* ThRu2P2 (Pnma, no. 62): HSE06+D3 E_form -1.4 eV/atom
* Zr7SiO16 (Imm2, no. 44), without spin polarization: DFT (r2SCAN) E_form -3.5 eV/atom
* ZrTa2C2 (Immm): DFT (r2SCAN) E_form -0.8 eV/atom
* Ag5Te3 (I4/mcm, no. 140): r2SCAN+rVV10 E_form 0.0 eV/atom